| Compound | Space group | Case | Method | Remark | Result |
|---|---|---|---|---|---|
| tetragonal LaIrSb₂ | #129 | - | PET-MAD-S 1.6 (machine-learned potential) | - | lowest optical phonon at the zone centre (negative if imaginary) 56.52 cm⁻¹ |
| trigonal Pt₃Se₄Te₂ | #156 | at 0.5 GPa | r²SCAN+D3(BJ) | - | lowest optical phonon at the zone centre (negative if imaginary) 32.33 cm⁻¹ |
| tetragonal Hf₂Au₃ | #129 | - | PBEsol | - | lowest optical phonon at the zone centre (negative if imaginary) 43.91 cm⁻¹ |
| K2CoF2Br2 | C2/m | - | HISS | - | lowest optical phonon at the zone centre (negative if imaginary) 65.99 cm⁻¹ |
| infinite-layer LaNiO₂ | - | -1.6% biaxial strain in the (001) plane | HSE06 | doubtful | lowest optical phonon at the zone centre (negative if imaginary) -179.3 cm⁻¹ |
| tetragonal K₂TeCl₄ | #139 | - | r2SCAN | - | lowest optical phonon at the zone centre (negative if imaginary) 51.94 cm⁻¹; mean electronic relative permittivity 2.976; long-wavelength refractive index (mean over directions) 1.725; birefringence (extraordinary less ordinary index) -0.277 |
| rhombohedral Ga₅N₂P₂As | #160 | on the lattice of Al5N2P2As | MACE-MPA-0 (machine-learned potential) | - | lowest optical phonon at the zone centre (negative if imaginary) 47.52 cm⁻¹ |
| monoclinic Ru₂Ni | #15 | - | PBEsol | - | lowest optical phonon at the zone centre (negative if imaginary) 145.8 cm⁻¹; electron-phonon coupling constant λ 0.397; electrons' mean free path at 300 K 4.217 nm |
| orthorhombic Ga₂Al₂PBi₃ | #38 | - | PET-OMat-S (machine-learned potential) | - | lowest optical phonon at the zone centre (negative if imaginary) 19.33 cm⁻¹ |
| tetragonal WAg₈ | #139 | - | r2SCAN | - | lowest optical phonon at the zone centre (negative if imaginary) -39.26 cm⁻¹ |
| monoclinic RbNaI₂O₆ | #6 | - | r2SCAN | - | lowest optical phonon at the zone centre (negative if imaginary) -56.36 cm⁻¹ |
| monoclinic Y₂Fe₂CSi₂ | #12 | at 1.5 GPa | r2SCAN | - | lowest optical phonon at the zone centre (negative if imaginary) 150.6 cm⁻¹ |
| Ir2Si | Fm-3m | - | HSE06 | - | lowest optical phonon at the zone centre (negative if imaginary) 155.3 cm⁻¹ |
| tetragonal CdSn₃Se₄ | #123 | - | HSE06 | - | lowest optical phonon at the zone centre (negative if imaginary) -43.96 cm⁻¹ |
| LaSc2LuO6 | P3m1 | - | MACE-MPA-0 (machine-learned potential) | - | lowest optical phonon at the zone centre (negative if imaginary) 63.81 cm⁻¹ |
| ZnGaAl | F-43m | - | r2SCAN | - | lowest optical phonon at the zone centre (negative if imaginary) 162.2 cm⁻¹; electron-phonon coupling constant λ 0.565; electrons' mean free path at 300 K 10.84 nm |